[r2SCAN ΔSCF on r2SCAN+rVV10 geometries] SiO2(101) (α-cristobalite, 4.9 Si–CH3 nm⁻²), surface C atom (bonded to 3 H, and to O of the adsorbate; 1.4 Å above the adsorbate-free surface's top heavy atom) beside reacted O3 (turned into CH3O3 (with CH3 from the slab, on Si)), θ = 0.61 nm⁻² (remark: its lab check passed, but had no case like this; other products may be lower): core-level C 1s binding energy (from the vacuum level of the adsorbate-free surface, calibrated to one measured line) = 291.71 eV
[r2SCAN ΔSCF on r2SCAN+rVV10 geometries] F-terminated m-HfO2(-111) (18.3 F nm⁻²), C atom (bonded to H and 2 C; one of 5 alike) of intact adsorbed aniline, θ = 0.76 nm⁻² (remark: its lab check passed, but had no case like this; the surface is metastable, as it has a lower form; a bond of the surface opens): core-level C 1s binding energy (from the vacuum level of the adsorbate-free surface, calibrated to one measured line) = 290.76 eV